First-principles data

crystal; symmetry; system; theory; remark; result
Ru4FeIr4; I4/mmm; -; PET-OMat-S (machine-learned potential); without LO-TO splitting; top optical phonon 227 cm-1
Ga2PAs; Pmc21; -; r2SCAN meta-GGA; -; volume 21.4 Å³/atom
Sr2Ag4Zn3In; P-4m2; point defect Zn_Ag^{0} (site 2 of 3), 30-atom cell, from the pure elements; HSE06 hybrid DFT; doubtful: it includes the strain energy of another functional's geometry; defect formation energy 0.03 eV
CaAu6Zn6; P6/mmm; neutral Au-on-Zn antisite, 39-atom cell, from the pure elements; HSE06 hybrid DFT; doubtful: it includes the strain energy of another functional's geometry; defect formation energy 0.36 eV
LaScPt2Zn; I-4m2; (100)-oriented surface, 8.1 Å film; HSE06 hybrid DFT; doubtful: it includes the strain energy of another functional's geometry; surface energy 1.19 J/m2
Zr2Ti2Te3Se4S; Pm; -; MACE-MPA-0 (machine-learned potential); doubtful: it includes the strain energy of another functional's geometry; energy of mixing from ZrTiSe2S2 and ZrTiTe2Se2 in the P2/m structure 10.82 meV/atom
LaYAu4; P4/mmm; (110)-oriented surface, 10.6 Å film; DFT (PBEsol); -; work function 3.41 eV
Fe4Co6NiPd5; P-1; -; HSE06 hybrid DFT; -; net moment 1.70 μB/atom
FeCo2Ga4; I4/mmm; neutral Fe-on-Ga antisite, 28-atom cell; r2SCAN meta-GGA; doubtful; "mean outward shift of the defect site's first shell of neighbours 0.015 Å; largest shift of a host atom 0.076 Å"
LaScPd6; P4/mmm; -; r2SCAN+SOC; -; density of states within about 0.4 eV of the Fermi level 0.418 states/eV per atom
MnZnTi2O6; R3; point defect Al_Zn, 1 in 4; r2SCAN+rVV10; doubtful: the run may have ended in a false, metastable or unconverged electronic or spin state; net spin moment of the cell 21 μB
CaMnSb2; P4/nmm; (100)-oriented surface, 8.6 Å film; DFT (PBEsol); not the ground state; net moment 0.60 μB/atom
RhZnSb; F-43m; point defect Vac_Zn^{0}, 24-atom cell, from the pure elements; SevenNet-0 (machine-learned potential); -; defect formation energy 1.19 eV
Ti4N5; I4/m; -; optB88-vdW; -; density of states within about 0.2 eV of the Fermi level 0.239 states/eV per atom
Y5RuCu4; -; (110)-oriented slab, about 7 Å thick, with Au for the outermost Cu; DFT (PBEsol); -; work function 3.55 eV
LaScNiP2; P63mc; (10-10)-oriented surface, 13.8 Å film; DFT (PBEsol); -; work function 3.21 eV